{"formula": "rearranged form of bare β-Si3N4(0001)", "case": "recoil ejection of N from the surface, kick 50° from the outward normal at a random open azimuth to the N atom, which has 2 N-Si bonds to the surface and is outermost, 1.50 nm² cell at 0 K, one trajectory after a recoil of 10.76 eV", "xc": "r2SCAN molecular dynamics", "m(N) within the atomic spheres at t = 6.85 fs [μ_B]": 0.00, "m(N) within the atomic spheres at t = 15.08 fs [μ_B]": 0.17, "m(N) within the atomic spheres at t = 28.74 fs [μ_B]": 1.56, "m(N) within the atomic spheres at t = 53.35 fs [μ_B]": 1.88}